First-principles data

Calculations on a neutral indium vacancy (V_In) (site 2 of 7) in GaIn7Se4S4 [#1] (vs. pure elements, 32 atoms/cell) with OFR2 (remark: doubtful: it includes the strain energy of another functional's geometry) yield an E_f of 2.62 eV.

With r2SCAN, we obtain for a neutral rhodium-on-gallium antisite defect (Rh_Ga) (next to 4 Fe and 8 Rh) in Ga2AuRh4Fe [#123] (vs. pure elements, 32 atoms/cell) (remark: doubtful: it relaxed to a cell whose proportions differ from the given one's by over 8%) an E_f of 2.52 eV.